{"formula": "SrOsO₃ (001) surface", "sg": "C2/m", "case": "d_slab = 8.2 Å", "xc": "HSE", "remark": "doubtful: it includes the strain energy of another functional's geometry", "surface formation energy [J m-2]": 0.69}
{"formula": "Al₃BN₂P₂ (11-20) surface", "sg": "P3m1", "case": "d_slab = 4.9 Å", "xc": "HSE", "remark": "doubtful: it includes the strain energy of another functional's geometry", "surface formation energy [J m-2]": 0.90}
{"formula": "WRh (110) surface", "sg": "P4/mmm", "case": "d_slab = 9.7 Å", "xc": "WC", "remark": "doubtful: it includes the strain energy of another functional's geometry", "surface formation energy [J m-2]": 3.54}
{"formula": "ZrCrB (001) surface", "sg": "P4/nmm", "case": "d_slab = 6.7 Å", "xc": "HSE", "remark": "doubtful: it includes the strain energy of another functional's geometry", "surface formation energy [J m-2]": 1.85}
{"formula": "TaPt₄ (101) surface", "sg": "I4/m", "case": "d_slab = 13.3 Å", "xc": "r²SCAN+SOC", "remark": "doubtful: it includes the strain energy of another functional's geometry", "surface formation energy [J m-2]": 2.38}
{"formula": "LiHTe (110) surface", "sg": "Pmc2₁", "case": "d_slab = 3.7 Å", "xc": "SevenNet-0 (machine-learned potential)", "surface formation energy [J m-2]": 0.17}
{"formula": "Hf₂ZrNbN₃ (11-20) surface", "sg": "R3m", "case": "d_slab = 7.9 Å", "xc": "r²SCAN+rVV10+SOC", "surface formation energy [J m-2]": 2.63}
{"formula": "Sr₂IrAuIn₄ (010) surface", "sg": "Amm2", "case": "d_slab = 6.7 Å", "xc": "r²SCAN", "surface formation energy [J m-2]": 0.93}
{"formula": "AgCu3Al2", "sg": "P3m1", "case": "(11-20) surface, 4.1 Å film", "xc": "HSE", "remark": "doubtful: it includes the strain energy of another functional's geometry", "surface formation energy [J m-2]": 1.24}
{"formula": "ScAgSe₂ (100) surface", "sg": "P2₁2₁2₁", "case": "d_slab = 4.0 Å", "xc": "MACE-MPA-0+D3(BJ) (machine-learned potential)", "surface formation energy [J m-2]": 0.50}
{"formula": "YZr₅In₆ (001) surface", "sg": "Immm", "case": "d_slab = 6.7 Å", "xc": "r²SCAN+D3(BJ)-ATM", "remark": "doubtful: it includes the strain energy of another functional's geometry", "surface formation energy [J m-2]": 1.60}
{"formula": "Zr₃SiN (100) surface", "sg": "Cmcm", "case": "d_slab = 5.1 Å", "xc": "r²SCAN+SOC", "surface formation energy [J m-2]": 2.32}
{"formula": "Ti₃Cu₂O (001) surface", "sg": "P4₁32", "case": "d_slab = 10.0 Å", "xc": "r²SCAN+rVV10", "surface formation energy [J m-2]": 2.46}
{"formula": "V₂RhPt₃ (110) surface", "sg": "Pmm2", "case": "d_slab = 6.6 Å", "xc": "HISS", "remark": "doubtful: it includes the strain energy of another functional's geometry", "surface formation energy [J m-2]": 2.33}
{"formula": "Nb₅Se₄ (101) surface", "sg": "I4/m", "case": "d_slab = 12.9 Å", "xc": "HSEsol", "remark": "doubtful: it includes the strain energy of another functional's geometry", "surface formation energy [J m-2]": 1.52}
{"formula": "AuSn₃Sb (010) surface", "sg": "P2₁/c", "case": "d_slab = 8.9 Å", "xc": "PET-OMat-S (machine-learned potential)", "surface formation energy [J m-2]": 0.30}